Simulation summary

PBE+D3(BJ) run on ordered In0.75Ga0.25Se [P3m1], +0.5% uniaxial strain along [0001] finished: lowest Γ-point phonon frequency excluding acoustic modes (imaginary reported as negative) = 18.43 cm-1
SevenNet-0 (machine-learned potential) run on WSSe, nanosheet finished: lowest Γ-point phonon frequency excluding acoustic modes (imaginary reported as negative) = 132.2 cm-1